Calculated properties

Ba2LaAuO4(O2) in Pmc21 by r²SCAN -> formation energy -2.2 eV/atom
Ra6Pt2TlBi intermetallic in P-6 by r2SCAN+rVV10 -> formation energy -0.7 eV/atom
InW2O6 in Fm-3m by r2SCAN+rVV10 -> volume 13 Å³/atom
Li3Ag2F4 (lithium silver fluoride) in R-3m by r2SCAN, quasi-harmonic to first order -> mean linear thermal expansion at 300 K by r2SCAN 31.7 10⁻⁶/K, mean Grüneisen parameter at 300 K by r2SCAN 2.14, thermal pressure coefficient at 300 K by r2SCAN 7.45 MPa/K
Y3AlO6 in Cmc21 by r²SCAN -> share of the positive part of the expansion at 300 K that modes with a negative Grüneisen parameter cancel, by r2SCAN 0.00 %, mean linear thermal expansion at 300 K in the full quasi-harmonic approximation by r2SCAN 8.9 10⁻⁶/K
RaSc2O4 (radium scandium oxide) in Pnma by r²SCAN -> bulk modulus 138 GPa
SnGeSi2 in Pna2_1, (001) surface by r²SCAN -> surface energy 1.2 J/m2
CaAg4Al8Si (calcium silver aluminum silicide) in P4mm, (101) surface by r²SCAN -> surface energy 1.1 J/m2